Simulation summary

Q: What does HSE06 on r2SCAN geometries give for an O atom (bonded to 3 In and 1 Ga; 3.42 Å from the defect) at an O vacancy (charge 0; the missing O was bonded to 3 In; nearest metals In at 1.7 Å, In at 1.9 Å, In at 2.3 Å, In at 3.1 Å and Ga at 3.3 Å) in amorphous phase of In-Ga-Zn-O with 2:1:1 cation stoichiometry (remark: such values missed their lab check; a learned potential made the glass)?
A: The ¹⁷O quadrupolar coupling constant C_Q is -1.46 MHz.

Q: What does r²SCAN give for an O atom (bonded to 2 In and 1 Ga; 2.59 Å from the defect) at interstitial H (charge -1; as a hydroxyl; nearest metals Zn at 2.4 Å, Ga at 2.6 Å, In at 2.6 Å, In at 2.9 Å and Zn at 3.2 Å) in amorphous InGaZnO4 (remark: such values missed their lab check; a learned potential made the glass; it may ionize in a larger cell; metals trap two of the electrons, and in HSE06 such forms are almost never as stable as charge +1; includes a lasting rearrangement of the glass)?
A: The ¹⁷O quadrupolar coupling constant C_Q is 2.72 MHz and the quadrupole asymmetry parameter η is 0.79.

Q: What does HSE06 on r2SCAN geometries give for an O atom (bonded to 2 In and 1 Ga; to 2 In, 1 Ga and 1 Zn without the defect; 3.10 Å from the defect) at an O vacancy holding two H (charge +2; as one H on metal and a hydroxyl; the missing O was bonded to 1 In and 3 Zn; nearest metals Zn at 2.0 Å, Zn at 2.0 Å, In at 2.1 Å, Zn at 2.4 Å and Zn at 3.6 Å) in amorphous phase of In-Ga-Zn-O with 1:1:2 cation stoichiometry (remark: such values missed their lab check; a learned potential made the glass)?
A: The ¹⁷O quadrupolar coupling constant C_Q is 5.49 MHz.

Task: estimate the r²SCAN result for an O atom (bonded to 1 In, 1 Ga and 1 Zn; to 2 In, 1 Ga and 1 Zn without the defect; 2.60 Å from the defect) at an O vacancy holding two H (charge +2; as one H on metal and a hydroxyl; the missing O was bonded to 2 In and 1 Ga; nearest metals Ga at 1.7 Å, In at 2.1 Å, Zn at 3.2 Å, In at 3.3 Å and Zn at 3.4 Å) in amorphous phase of In-Ga-Zn-O with 5:1:6 cation stoichiometry (remark: such values missed their lab check; a learned potential made the glass).
Answer: ¹⁷O quadrupolar coupling constant C_Q 4.50 MHz and quadrupole asymmetry parameter η 0.39

Q: What does r²SCAN give for an O atom (bonded to 2 In and 2 Zn; 3.02 Å from the defect) at an O vacancy holding one H (charge +1; as H on metal; the missing O was bonded to 3 In and 1 Zn; nearest metals Zn at 1.7 Å, In at 2.2 Å, In at 2.5 Å, In at 2.6 Å and In at 3.4 Å) in amorphous phase of In-Ga-Zn-O with 3:1:2 cation stoichiometry (remark: such values missed their lab check; a learned potential made the glass; includes a lasting rearrangement of the glass)?
A: The ¹⁷O quadrupolar coupling constant C_Q is 3.20 MHz and the quadrupole asymmetry parameter η is 0.61.

Q: What does r2SCAN with semicore states give for an O atom (bonded to 3 Ga at 1.82 to 2.22 Å) in amorphous gallium-zinc oxide (5:1 Ga:Zn) (defect-free, quenched sample 1) (remark: such values missed their lab check; a learned potential made the glass)?
A: The ¹⁷O quadrupolar coupling constant C_Q is 5.29 MHz.

Q: What does r2SCAN with semicore states give for an O atom (bonded to 1 In and 2 Ga at 1.85 to 2.03 Å) in amorphous phase of In-Ga-Zn-O with 1:4:1 cation stoichiometry (defect-free, quenched sample 1) (remark: such values missed their lab check; a learned potential made the glass)?
A: The ¹⁷O quadrupolar coupling constant C_Q is 5.34 MHz.

Task: estimate the LAK on r2SCAN geometries result for an O atom (bonded to 3 In; 3.13 Å from the defect) at interstitial H (charge -1; as a hydroxyl; nearest metals In at 2.6 Å, In at 2.7 Å, In at 2.8 Å, In at 2.9 Å and In at 3.0 Å) in amorphous In2O3 (remark: such values missed their lab check; a learned potential made the glass; metals trap two of the electrons, and in HSE06 such forms are almost never as stable as charge +1; includes a lasting rearrangement of the glass).
Answer: ¹⁷O quadrupolar coupling constant C_Q 3.59 MHz